Computed values

Compound, Space group, Case, Functional, Calculated E_gap [eV], lab value
15R-SiC, R3m, -, DD-PBE0, 2.9, "band gap = 3.0 eV (15R, indirect)"
AgCu4Ti, No. 216, +3% shear strain between [001] and [110], r2SCAN, 0.0, -